First-principles data

ThMn12-type titanium dodecaberyllide (at the r2SCAN equilibrium geometry) was studied in HSE06 hybrid DFT, where its ρ₀λ product along a (constant mean free path approximation) equals 16.7 ×10⁻¹⁶ Ω m², its ρλ along the c axis at constant λ equals 8.19 ×10⁻¹⁶ Ω m² and its resistivity scaling figure of merit ρλ (constant-λ approximation, from orientation-averaged σ) equals 12.4 ×10⁻¹⁶ Ω m². Within r2SCAN meta-GGA, L12 LaTl₃ (at the r2SCAN equilibrium geometry) is found to have a ρλ at constant λ of 13.2 ×10⁻¹⁶ Ω m². Within HSE06 hybrid DFT, ScRuGe (space group P6̄2m) (at the r2SCAN equilibrium geometry) is found to have a ρ₀λ product along a (constant mean free path approximation) of 594 ×10⁻¹⁶ Ω m², a ρλ along the c axis at constant λ of 12.2 ×10⁻¹⁶ Ω m² and a resistivity scaling figure of merit ρλ (constant-λ approximation, from orientation-averaged σ) of 35.3 ×10⁻¹⁶ Ω m². sodium thallide (space group Fd3̄m) (at the r2SCAN equilibrium geometry) was studied in LAK (remark: the lattice has imaginary phonons at 295 K in one or more functionals), where its ρλ at constant λ equals 26.0 ×10⁻¹⁶ Ω m². Within HSE06 hybrid DFT, Y₅S₇ (space group C2/m) (relaxed using the r2SCAN functional, b the shortest axis and a the longest) is found to have a resistivity scaling figure of merit ρλ (constant-λ approximation, from orientation-averaged σ) of 64.2 ×10⁻¹⁶ Ω m². Within LAK, La₇Os₄C₉ (space group C2/m) (relaxed using the r2SCAN functional, b the shortest axis and a the longest) is found to have a resistivity scaling figure of merit ρλ (constant-λ approximation, from orientation-averaged σ) of 64.7 ×10⁻¹⁶ Ω m². Within r2SCAN + SOC, Ag (space group Fm-3m) (r2SCAN structure) is found to have a ρλ at constant λ of 8.52 ×10⁻¹⁶ Ω m². Within HSE06 hybrid DFT, ScAlGe (space group Cmcm) (crystal structure from r2SCAN, cell edges a, c, b in order of increasing length) is found to have a ρ₀λ product along a (constant mean free path approximation) of 14.0 ×10⁻¹⁶ Ω m², a ρ₀λ product along b (constant mean free path approximation) of 25.2 ×10⁻¹⁶ Ω m², a ρλ along the c axis at constant λ of 23.6 ×10⁻¹⁶ Ω m² and a resistivity scaling figure of merit ρλ (constant-λ approximation, from orientation-averaged σ) of 19.6 ×10⁻¹⁶ Ω m². HfCd (space group P4/nmm) (at the r2SCAN equilibrium geometry) was studied in LAK, where its ρ₀λ product along a (constant mean free path approximation) equals 15.7 ×10⁻¹⁶ Ω m², its ρλ along the c axis at constant λ equals 21.0 ×10⁻¹⁶ Ω m² and its resistivity scaling figure of merit ρλ (constant-λ approximation, from orientation-averaged σ) equals 17.1 ×10⁻¹⁶ Ω m². MgAuGa (space group P6̄2m) (at the r2SCAN equilibrium geometry) was studied in DFT (PBEsol), where its ρ₀λ product along a (constant mean free path approximation) equals 15.3 ×10⁻¹⁶ Ω m², its ρλ along the c axis at constant λ equals 12.0 ×10⁻¹⁶ Ω m² and its resistivity scaling figure of merit ρλ (constant-λ approximation, from orientation-averaged σ) equals 14.0 ×10⁻¹⁶ Ω m². dihafnium silicide (space group I4/mcm) (at the r2SCAN equilibrium geometry) was studied in HSE06 hybrid DFT, where its ρ₀λ product along a (constant mean free path approximation) equals 34.8 ×10⁻¹⁶ Ω m², its ρλ along the c axis at constant λ equals 12.3 ×10⁻¹⁶ Ω m² and its resistivity scaling figure of merit ρλ (constant-λ approximation, from orientation-averaged σ) equals 21.6 ×10⁻¹⁶ Ω m². Lu₂Ni₂Al (space group Immm) (r2SCAN-optimized geometry with lattice parameters a < b < c) was studied in HSE06 hybrid DFT, where its ρ₀λ product along a (constant mean free path approximation) equals 9.23 ×10⁻¹⁶ Ω m², its ρ₀λ product along b (constant mean free path approximation) equals 30.8 ×10⁻¹⁶ Ω m², its ρλ along the c axis at constant λ equals 13.4 ×10⁻¹⁶ Ω m² and its resistivity scaling figure of merit ρλ (constant-λ approximation, from orientation-averaged σ) equals 13.9 ×10⁻¹⁶ Ω m². Within r2SCAN meta-GGA, LaRh₃Si₂ (space group P6/mmm) (at the r2SCAN equilibrium geometry) is found to have a ρ₀λ product along a (constant mean free path approximation) of 41.3 ×10⁻¹⁶ Ω m², a ρλ along the c axis at constant λ of 8.29 ×10⁻¹⁶ Ω m² and a resistivity scaling figure of merit ρλ (constant-λ approximation, from orientation-averaged σ) of 17.7 ×10⁻¹⁶ Ω m². Within HSE06 hybrid DFT, Ni₂In₃ (space group P3̄m1) (at the r2SCAN equilibrium geometry) is found to have a ρ₀λ product along a (constant mean free path approximation) of 12.1 ×10⁻¹⁶ Ω m², a ρλ along the c axis at constant λ of 17.7 ×10⁻¹⁶ Ω m² and a resistivity scaling figure of merit ρλ (constant-λ approximation, from orientation-averaged σ) of 13.6 ×10⁻¹⁶ Ω m². Within HSE06 hybrid DFT, NiAs-type platinum monobismuthide (remark: not checked against measurements) is found to have a ρ₀λ product along a (constant mean free path approximation) of 8.86 ×10⁻¹⁶ Ω m², a ρλ along the c axis at constant λ of 12.7 ×10⁻¹⁶ Ω m² and a directionally averaged resistivity–mean free path product, constant-λ approximation of 9.86 ×10⁻¹⁶ Ω m². Within DFT (PBEsol), BaAl2 (space group Fd-3m) (r2SCAN structure) is found to have a ρλ at constant λ of 14.6 ×10⁻¹⁶ Ω m². Bi₅Cu₄S₁₀ (space group C2/m) (relaxed using the r2SCAN functional, b the shortest axis and a the longest) was studied in HSE06 hybrid DFT, where its resistivity scaling figure of merit ρλ (constant-λ approximation, from orientation-averaged σ) equals 69.8 ×10⁻¹⁶ Ω m². Within DFT (PBEsol), LuNiGa₂ (space group Cmcm) (crystal structure from r2SCAN, cell edges a, c, b in order of increasing length) is found to have a ρ₀λ product along a (constant mean free path approximation) of 11.7 ×10⁻¹⁶ Ω m², a ρ₀λ product along b (constant mean free path approximation) of 19.6 ×10⁻¹⁶ Ω m², a ρλ along the c axis at constant λ of 22.6 ×10⁻¹⁶ Ω m² and a resistivity scaling figure of merit ρλ (constant-λ approximation, from orientation-averaged σ) of 16.6 ×10⁻¹⁶ Ω m². Within DFT (PBEsol), BaPd₅ (space group P6/mmm) (at the r2SCAN equilibrium geometry) is found to have a ρ₀λ product along a (constant mean free path approximation) of 13.9 ×10⁻¹⁶ Ω m², a ρλ along the c axis at constant λ of 7.86 ×10⁻¹⁶ Ω m² and a resistivity scaling figure of merit ρλ (constant-λ approximation, from orientation-averaged σ) of 11.1 ×10⁻¹⁶ Ω m². D022 niobium trialuminide (D0_22 structure) was studied in DFT (PBEsol) (remark: not checked against measurements), where its ρ₀λ product along a (constant mean free path approximation) equals 80.0 ×10⁻¹⁶ Ω m², its ρλ along the c axis at constant λ equals 57.0 ×10⁻¹⁶ Ω m² and its directionally averaged resistivity–mean free path product, constant-λ approximation equals 70.5 ×10⁻¹⁶ Ω m². CaCu4In (space group F-43m) was studied in DFT (PBEsol) (remark: not checked against measurements), where its ρλ at constant λ equals 11.6 ×10⁻¹⁶ Ω m². NaCu₄Sb₂ (space group R3̄m) (at the r2SCAN equilibrium geometry) was studied in DFT (PBEsol), where its ρ₀λ product along a (constant mean free path approximation) equals 13.6 ×10⁻¹⁶ Ω m², its ρλ along the c axis at constant λ equals 501 ×10⁻¹⁶ Ω m² and its resistivity scaling figure of merit ρλ (constant-λ approximation, from orientation-averaged σ) equals 20.2 ×10⁻¹⁶ Ω m². Within r2SCAN meta-GGA, ZrPdGe (space group Pnma) (structure optimized with r2SCAN, axes chosen so that c > a > b) (remark: its Fermi surface is small, so slight doping could change this greatly) is found to have a ρ₀λ product along a (constant mean free path approximation) of 224 ×10⁻¹⁶ Ω m², a ρ₀λ product along b (constant mean free path approximation) of 129 ×10⁻¹⁶ Ω m², a ρλ along the c axis at constant λ of 227 ×10⁻¹⁶ Ω m² and a resistivity scaling figure of merit ρλ (constant-λ approximation, from orientation-averaged σ) of 180 ×10⁻¹⁶ Ω m². Within r2SCAN meta-GGA, half-Heusler LiInSn (space group F-43m) (r2SCAN structure) (remark: its Fermi surface is small, so slight doping could change this greatly) is found to have a ρλ at constant λ of 206 ×10⁻¹⁶ Ω m². Within HSE06 hybrid DFT, Zr3Te (space group I-4) (r2SCAN structure) is found to have a ρ₀λ product along a (constant mean free path approximation) of 40.3 ×10⁻¹⁶ Ω m², a ρλ along the c axis at constant λ of 75.3 ×10⁻¹⁶ Ω m² and a resistivity scaling figure of merit ρλ (constant-λ approximation, from orientation-averaged σ) of 47.7 ×10⁻¹⁶ Ω m². LaCuSb₂ (space group P4/nmm) (at the r2SCAN equilibrium geometry) was studied in HSE06 hybrid DFT (remark: without dispersion, so weakly bound layers or chains may lie too far apart), where its ρ₀λ product along a (constant mean free path approximation) equals 15.5 ×10⁻¹⁶ Ω m², its ρλ along the c axis at constant λ equals 146 ×10⁻¹⁶ Ω m² and its resistivity scaling figure of merit ρλ (constant-λ approximation, from orientation-averaged σ) equals 22.1 ×10⁻¹⁶ Ω m². SrCu₂Ga (space group R3̄m) (at the r2SCAN equilibrium geometry) was studied in r2SCAN + SOC, where its ρ₀λ product along a (constant mean free path approximation) equals 8.98 ×10⁻¹⁶ Ω m², its ρλ along the c axis at constant λ equals 48.3 ×10⁻¹⁶ Ω m² and its resistivity scaling figure of merit ρλ (constant-λ approximation, from orientation-averaged σ) equals 12.3 ×10⁻¹⁶ Ω m². Within DFT (PBEsol), Ca₂Cu₂Ga (space group Immm) (r2SCAN-optimized geometry with lattice parameters a < b < c) is found to have a ρ₀λ product along a (constant mean free path approximation) of 10.5 ×10⁻¹⁶ Ω m², a ρ₀λ product along b (constant mean free path approximation) of 15.4 ×10⁻¹⁶ Ω m², a ρλ along the c axis at constant λ of 29.6 ×10⁻¹⁶ Ω m² and a resistivity scaling figure of merit ρλ (constant-λ approximation, from orientation-averaged σ) of 15.5 ×10⁻¹⁶ Ω m². Pt₃Ge₂ (space group Cmcm) (crystal structure from r2SCAN, cell edges a, c, b in order of increasing length) was studied in r2SCAN meta-GGA, where its ρ₀λ product along a (constant mean free path approximation) equals 9.17 ×10⁻¹⁶ Ω m², its ρ₀λ product along b (constant mean free path approximation) equals 16.6 ×10⁻¹⁶ Ω m², its ρλ along the c axis at constant λ equals 16.4 ×10⁻¹⁶ Ω m² and its resistivity scaling figure of merit ρλ (constant-λ approximation, from orientation-averaged σ) equals 13.0 ×10⁻¹⁶ Ω m². Heusler YPd₂Sn (at the r2SCAN equilibrium geometry) was studied in HSE06 hybrid DFT (remark: the lattice has imaginary phonons at 295 K in one or more functionals), where its ρλ at constant λ equals 14.2 ×10⁻¹⁶ Ω m². Y2Ni2In (space group Cmmm) (r2SCAN structure, axes c < a < b) was studied in HSE06 hybrid DFT, where its ρ₀λ product along a (constant mean free path approximation) equals 10.2 ×10⁻¹⁶ Ω m², its ρ₀λ product along b (constant mean free path approximation) equals 30.8 ×10⁻¹⁶ Ω m², its ρλ along the c axis at constant λ equals 12.4 ×10⁻¹⁶ Ω m² and its resistivity scaling figure of merit ρλ (constant-λ approximation, from orientation-averaged σ) equals 14.2 ×10⁻¹⁶ Ω m². LuCoC2 (space group Amm2) (r2SCAN structure, axes a < b < c) was studied in DFT (PBEsol), where its ρ₀λ product along a (constant mean free path approximation) equals 12.7 ×10⁻¹⁶ Ω m², its ρ₀λ product along b (constant mean free path approximation) equals 28.7 ×10⁻¹⁶ Ω m², its ρλ along the c axis at constant λ equals 23.1 ×10⁻¹⁶ Ω m² and its resistivity scaling figure of merit ρλ (constant-λ approximation, from orientation-averaged σ) equals 19.1 ×10⁻¹⁶ Ω m².